First-principles data

ωB97X-D3(BJ) run on product complex for the gas-phase ligand-exchange reaction InF3 + BCl3 → InClF2 + BCl2F, multiplicity = 1 finished: distance between the B and F atoms that become bonded in the reaction = 1.50 Å, MBO(B–F) for the bond formed during the reaction = 0.77